DFT results

4H-SiC (space group P63mc), C on Si's site next to Ti on Si's site, 4H polytype, charge -1, spin 1/2, on the quasi-cubic site of Si and the quasi-cubic site of Si, about C1 symmetry, nucleus: Si with 4 C at 1.84 to 1.91 Å, 3.01 Å from the atom with the most spin by PBEsol on HSE06 geometries (remark: rough, as it's sensitive to the k-mesh; the isotropic part lacks core polarization) → isotropic ²⁹Si hyperfine parameter A_iso -16.4 MHz, A_dip(²⁹Si) (A∥ = A_iso + 2A_dip) 0.15 MHz
diamond cubic silicon (space group Fd-3m), N interstitial next to a substitutional S atom, charge 0, spin 1/2, about Cs symmetry, nucleus: Si with 4 Si at 2.35 to 2.36 Å, 3.87 Å from the atom with the most spin by HSE06 (remark: the cell is far too small for this state; the isotropic part lacks core polarization) → isotropic ²⁹Si hyperfine parameter A_iso -22.3 MHz, A_dip(²⁹Si) (A∥ = A_iso + 2A_dip) -0.71 MHz